HSE06 on r²SCAN geometries run on amorphous mixed oxide of indium, gallium and zinc in the atomic proportions 3:1:1, O atom (bonded to 2 In and 1 Ga; 2.79 Å from the defect) at an O vacancy (charge 0; the missing O was bonded to 3 In and 1 Zn; nearest metals In at 1.8 Å, In at 2.1 Å, Zn at 2.4 Å, In at 2.4 Å and Ga at 2.9 Å) (remark: such values missed their lab check; a learned potential made the glass) finished: ¹⁷O quadrupolar coupling constant C_Q = 6.35 MHz
LAK on r²SCAN geometries run on a-InZnO (In:Zn = 1:2), In atom (bonded to 5 O; to 6 O without the defect; 2.75 Å from the defect) at an O vacancy holding two H (charge 0; as two H on metals; the missing O was bonded to 2 In and 2 Zn; nearest metals In at 2.1 Å, Zn at 2.2 Å, Zn at 2.4 Å, In at 2.8 Å and Zn at 3.0 Å) (remark: such values missed their lab check, which had only other elements; a learned potential made the glass; includes a lasting rearrangement of the glass) finished: ¹¹⁵In quadrupolar coupling constant C_Q = 184 MHz
HSE06 (partly with r²SCAN force constants) + T-matrix and Boltzmann transport run on C in Fd-3m, Be on C's site, charge +1, 3 unpaired electrons, no free-carrier scattering, 1e20 defects/cm³ (remark: the same calculation in r2SCAN missed its lab check on dopants that give free carriers; leaves out scattering by the defect's spin or reorientation; from a small supercell, whose images affect the defect strongly) finished: κ_L (300 K, defect mass perturbation only) = 2430 W m-1 K-1, κ_lat at 300 K with the defect modeled as a pure force-constant perturbation = 948 W m-1 K-1
RPBE ΔSCF on r²SCAN+rVV10 geometries run on bare Cu(111) surface, C atom (bonded to 3 H and O; C-O 1.40 Å) of intact adsorbed Al(OMe)3, coverage 1.14 per nm² (remark: its lab check passed, but had no case like this) finished: E_B(C 1s) (E_F = 0, calibrated to one experimental line) = 285.76 eV